Calculated properties

When HfNbSe$_{2}$Te$_{2}$ in P3m1 is calculated with PET-MAD-S 1.6 (machine-learned potential) (remark: doubtful: it includes the strain energy of another functional's geometry), the formation energy from the elements is -0.98 eV per atom.

When Ni$_{2}$Cu$_{2}$Zn in R$\bar{3}$m is calculated with PBEsol, the formation energy from the elements is 0.00 eV per atom.

When TaS$_{2}$ (tantalum disulfide) in R$\bar{3}$m is calculated with HSE06+D3(BJ), the formation energy from the elements is -1.25 eV per atom. In experiments on TaS2 (hexagonal), the formation enthalpy is -354 kJ/mol (298 K).

When Ba3ZnO4 in R-3c is calculated with PBEsol, the formation energy from the elements is -2.38 eV per atom.

We ran r2SCAN on Cs$_{2}$SrS$_{2}$O$_{8}$ in R$\bar{3}$m and found that its formation energy from the elements is -2.24 eV per atom.

We ran LDA on Ga$_{4}$NbSe$_{8}$ in C2/m (remark: doubtful: it includes the strain energy of another functional's geometry) and found that its formation energy from the elements is -0.49 eV per atom.

We ran OFR2 on ZnZrF6 in P-31c and found that its formation energy from the elements is -3.17 eV per atom.

We ran BEEF-vdW on NbMo$_{3}$Se$_{5}$Te$_{3}$ in P3m1 and found that its formation energy from the elements is -0.50 eV per atom.

When RhNiCu$_{2}$Al$_{4}$ in Imm2 is calculated with SOGGA (remark: doubtful: it includes the strain energy of another functional's geometry), the formation energy from the elements is -0.55 eV per atom.

We ran r2SCAN on BaCo2Ge2 in I4/mmm (remark: doubtful: it includes the strain energy of another functional's geometry) and found that its formation energy from the elements is -0.31 eV per atom.

When ZrCoGe$_{2}$ in P4/nmm is calculated with LDA, the formation energy from the elements is -0.66 eV per atom.

We ran PBEsol on Na$_{3}$MnO$_{4}$ in I$\bar{4}$2m and found that its formation energy from the elements is -1.64 eV per atom.